Computed values

## Y4GeSiTe2 (P2/m)
r2SCAN+rVV10 results
elastic tensor component C$_{46}$: 17.4 GPa

## PaF$_5$ (I4/m)
r2SCAN+rVV10 results
n(Pa 6d) per atom summed over filled states: 1.2
band center ε_6d − E$_{VBM}$ of occupied Pa states: -2.62 eV
n(Pa 5f) per atom summed over filled states: 1.4
band center ε_5f − E$_{VBM}$ of occupied Pa states: -1.49 eV
n(F 2p) per atom summed over filled states: 5.3
band center ε_2p − E$_{VBM}$ of occupied F states: -1.66 eV